First-principles data

At the vdW-DF3-opt2 level, the (100) surface plane of Ga2YZn2 (space group I4/mmm) (12.1-Å-thick slab) shows an electron work function of 4.28 eV. According to HSE06, a slab model of the (10-10) surface of GaPt2Y (thickness: approx. 11 Å, indexing: ordered cell, substitution: Ni for outermost Pt) has an electron work function of 3.36 eV.